Simulation summary

Ga3AlN3Sb [Pm] | DFT (PBEsol) | computed energy band gap 0.00 eV